Computed values

An ordered monolayer of the alcohol C10H5F17O (R-OH → RO* + ½ H2, R = 1H,1H,2H,2H-perfluorodecyl) on bare Ir(111) (2.24 molecules per nm², 1 per cell) was studied in rev-vdW-DF2 (remark: this kind of calculation missed its lab check; such tilts were far too large), where its tilt of the tails from the surface normal equals 57 degrees. Within rev-vdW-DF2, an ordered monolayer of the carboxylic acid C12H24O2 (R-COOH → RCOO* + H*, R = undecyl, H* on a surface anion) on pristine (10-10) face of GaN (3.04 molecules/nm², 1 per cell) (remark: this kind of calculation missed its lab check; such tilts were far too large) is found to have a tilt of the tails from the surface normal of 55 degrees.